Calculated properties

Formula & Symmetry & System & Theory & Result \\
\hline
ordered In$_{0.75}$Ga$_{0.25}$N & Pm & +2% [010] uniaxial strain & DFT-PBEsol & strain-induced change in total energy 2.876 meV per atom; tension-positive uniaxial stress 3.224 GPa \\
rock-salt SiC & Fm-3m & +3% biaxial strain in the (001) plane & non-SCC DFTB (tight binding) & strain-induced change in total energy 85.37 meV per atom; avg. in-plane stress (+ = tension) 36.05 GPa \\
PtPdSi & F$\bar{4}$3m & +3% [001] uniaxial strain & PET-MAD-S 1.6 (machine-learned potential) & strain-induced change in total energy 4.084 meV per atom; tension-positive uniaxial stress 2.478 GPa \\
Na$_2$LiSbO$_4$ & P$\bar{6}$m2 & +1% biaxial strain in (0001), no Poisson relaxation & MACE-MPA-0 (machine-learned potential) & strain-induced change in total energy 1.473 meV per atom; avg. in-plane stress (+ = tension) 1.704 GPa \\